Q: What does DFT (r2SCAN) give for the (001) surface plane of barium gallium selenide (Ba₂GaSe) in Cmcm (9.1 Å slab)?
A: The E_surf is 0.60 J m-2.

Task: estimate the DFT (LDA) result for the (010) surface plane of tin mercury selenide (Sn₅HgSe₆) in C2/m (18.8 Å slab) (remark: doubtful: it includes the strain energy of another functional's geometry).
Answer: E_surf 0.56 J m-2

Task: estimate the DFT-PBEsol result for the (100) surface of Ru2CuAl3 in P4/nmm (6.3 Å film).
Answer: E_surf 2.02 J m-2

Q: What does SevenNet-0 (machine-learned potential) give for the (101̄0) surface plane of intermetallic SrPtIn in P6̄2m (13.1 Å slab)?
A: The E_surf is 0.53 J m-2.

Task: estimate the MEAM (force field) result for the (0001) surface plane of Co in P6/mmm (8.8 Å slab).
Answer: E_surf 2.05 J m-2
When Co (Fm-3m) is measured, the mean surface energy is 2.282 J/m² (high temperature, near melting point).

Task: estimate the DFT (r2SCAN) result for the (010) surface plane of intermetallic Mg₂Pt₃Pd₈ in P1̄ (5.9 Å slab).
Answer: E_surf 1.72 J m-2

Q: What does PET-OMAD-S (machine-learned potential) give for the (010) surface plane of intermetallic Pt₅Sn in Cmmm (11.9 Å slab)?
A: The E_surf is 2.02 J m-2.

Task: estimate the r²SCAN+rVV10 result for the (001) surface plane of YPo in Fm3̄m (15.6 Å slab).
Answer: E_surf 0.27 J m-2

Task: estimate the TPSS result for the (101̄0) surface plane of silver aluminum selenide (AgAlSe₂) in R3̄m (6.4 Å slab) (remark: doubtful: it includes the strain energy of another functional's geometry).
Answer: E_surf 0.17 J m-2

Task: estimate the DFT (r2SCAN) result for the (110) surface of Ag4Cu in Pmmm (4.5 Å film).
Answer: E_surf 0.98 J m-2

Task: estimate the DFT (r2SCAN) result for the (11-20) surface of Zr4InC2S in P-6m2 (6.7 Å film).
Answer: E_surf 2.17 J m-2

Q: What does DFT (LDA) give for the (010) surface plane of InGa₂AsSb₂ in Cm (8.6 Å slab) (remark: doubtful: it includes the strain energy of another functional's geometry)?
A: The E_surf is 0.60 J m-2.

Q: What does hybrid DFT (HSE06) give for the (110) surface plane of intermetallic MoPt₂ in Immm (13.5 Å slab) (remark: doubtful: it includes the strain energy of another functional's geometry)?
A: The E_surf is 2.15 J m-2.

Q: What does MACE-MPA-0 (machine-learned potential) give for the (100) surface plane of ordered Cd₀.₂Zn₀.₈O in I4̄ (7.3 Å slab)?
A: The E_surf is 1.27 J m-2.

Q: What does DFT (r2SCAN) give for the (100) surface plane of magnesium hafnium titanium nitride (Mg₃Hf₂TiN₆) in C2/m (19.8 Å slab)?
A: The E_surf is 1.22 J m-2.

Q: What does HISS give for the (101̄0) surface plane of ordered W₁.₅Mo₁.₅Al in R32 (4.0 Å slab) (remark: doubtful: it includes the strain energy of another functional's geometry)?
A: The E_surf is 3.09 J m-2.